hexagonal Sm<sub>2</sub>O<sub>3</sub> in P-3m1 / HSE06 (remark: 4f levels left out) / calculated E<sub>g</sub> 5.42 eV; vs measured: Sm2O3 (phase not stated): band gap 5.0 eV
RbNaTaCl<sub>6</sub> in P-31c / r2SCAN+rVV10 / net spin moment 0.11 Bohr magnetons per atom
Nb<sub>3</sub>MnIr<sub>4</sub> in Pmma / r2SCAN / E<sub>f</sub> -0.54 eV atom⁻¹
Na<sub>2</sub>S<sub>5</sub> in Pnma / r2SCAN / S 3p electron count per atom (filled states) 4.3 / centre of gravity of the occupied S 3p states with respect to the top of the valence band -3.26 eV
Mg8PtAu2 in C2/m / r2SCAN / spectral width of the hyperbolic regime 0.00 eV / average interband ε₂ between 800 and 2500 nm 35
GdScO3 in Imma / r2SCAN / mean atoms-in-molecules (AIM) charge on Gd 2.13 e / mean atoms-in-molecules (AIM) charge on Sc 2.08 e / mean atoms-in-molecules (AIM) charge on O -1.40 e
LaMg<sub>3</sub>Ir in P2<sub>1</sub>/m / r2SCAN / reflectance at 450 nm 57 % / reflectance at 550 nm 59 % / reflectance at 633 nm 62 % / reflectance at 650 nm 62 %
Ni<sub>8</sub>Au in I4/mmm / r2SCAN / shear modulus 88.5 GPa / Young's modulus 232 GPa / Poisson's ratio (μ) 0.31 / ρ 10.9 g cm⁻³ / bulk modulus of elasticity 206 GPa / universal elastic anisotropy index 0.53